Simulation summary

Compound, Symmetry, System, Theory, Remark, γ_surf [J/m^2]
Ga2La2SrO7(1 0 6) slab, "Ama2, no. 40", -, DFT-r2SCAN, -, 1.30
α-Sn2Bi2O7(3 1 -1) slab, "Cc, no. 9", -, DFT-r2SCAN, may be polar, 1.13
Nb9B2N8, P-6m2, (20-29) surface, DFT-r2SCAN, -, 2.81
PdAsO4(1 0 -1) slab, "P2/m, no. 10", -, DFT-r2SCAN, -, 0.41
Sn2GeN4, Fd-3m, (311) surface, r2SCAN+rVV10, may be polar, 2.01
CuPd2Sb(3 3 1) slab, "Fm-3m, no. 225", -, DFT-r2SCAN, -, 0.95
MgSb2S4(1 0 1) slab, "Pnma, no. 62", -, DFT-r2SCAN, -, 0.27
GdBi8Ge7SbTe19, Cm, (010) surface, r2SCAN+rVV10, -, 0.50
TiNb3S6, Pmma, (210) surface, r2SCAN+rVV10, -, 1.30
Sn2ZrN4(1 0 0) slab, "Imma, no. 74", -, r2SCAN+rVV10, may be polar, 1.95
AlBeF5(1 0 1) slab, "P4/n, no. 85", -, DFT-r2SCAN, -, 0.84
WNa6N4(1 0 0) slab, "P42/nmc, no. 137", -, DFT-r2SCAN, -, 0.81